Computed values

DFT (r2SCAN) predicts that monoclinic CaFe$_2$ZrO$_6$ (space group C2/c) has an E$_f$ of -2.62 eV per atom.